Calculated properties

With r²SCAN+rVV10, we obtain for the (10-12) surface of PbYIO6 [P-31c] (remark: about 0.5 eV less on a face of like energy; a learned potential puts a cut that couldn't be used 0.33 J/m² lower; the crystal distorts in a learned potential) a semilocal electron affinity of 4.23 eV and a semilocal ionisation energy of 6.55 eV. With r²SCAN+rVV10, we obtain for the (001) surface of HgZn15Ga2Al2S16Cl12 [P-4] a semilocal electron affinity of 4.79 eV and a semilocal ionisation energy of 7.22 eV. With r²SCAN+rVV10, we obtain for a (0001) slab of Mg2Ga4O2S5Cl2 [No. 156] (remark: from the mean of two unlike faces; the crystal distorts in a learned potential) a semilocal electron affinity of 5.20 eV and a semilocal ionisation energy of 7.04 eV. With r²SCAN+rVV10, we obtain for a (0001) slab of SrGa2Br6 [No. 146] a semilocal electron affinity of 3.41 eV and a semilocal ionisation energy of 6.92 eV.